Crystal; System; Method; Remark; Transition level above valence band of amorphous InGaZn4O7 (+4/+3) [eV]
S-decorated O vacancy near the interface of amorphous Al2O3 on amorphous InGaZn4O7; in the amorphous Al2O3, 0.2 Å away from interface 1; TASK; "one site in one model; a metastable level in HSE06; includes a wider rearrangement of the stack; the same calculation in HSE06 missed its lab check"; 1.11